Computed values

We ran r²SCAN on CrAu5 (Cmmm) (-0.75% biaxial strain in the (001) plane) and found that its distance from Cr to its farthest first-shell neighbor is 2.901 Å.
We ran r²SCAN on IrRu$_{5}$CrTi (Amm2) (under an applied pressure of 16 GPa) and found that its distance from Cr to its farthest first-shell neighbor is 2.702 Å and its volume change is -4.798 %.
We ran HSE06 on TiCrNaS$_{4}$ (Cm) (under an applied pressure of 5 GPa) and found that its distance from Cr to its farthest first-shell neighbor is 2.404 Å and its volume change is -9.357 %.
When V3Cr2W7 (Immm) is calculated with r²SCAN, the distance from Cr to its farthest first-shell neighbor is 2.647 Å.